elemental silicon, interstitial hafnium atom, charge 0, spin 1, about C3v symmetry, nucleus: Si with 4 Si at 2.35 to 2.36 Å, 5.95 Å from the atom with the most spin, mean of 6 alike by HSE06 (remark: the ground state is unsure; sensitive to the k-mesh; the isotropic part lacks core polarization) => A_iso(²⁹Si) -6.55 MHz, anisotropic ²⁹Si hyperfine constant b (A∥ = a + 2b) -0.36 MHz